Simulation summary

## Sc2S9 in C2/c, #15
r2SCAN+rVV10 results
density: 2.46 g/cm^3
cohesive energy: 4.24 eV per atom

## ordered In0.5Ga1.5S3 in Pc, #7
r2SCAN+rVV10 results
formation energy from the elements: -0.80 eV per atom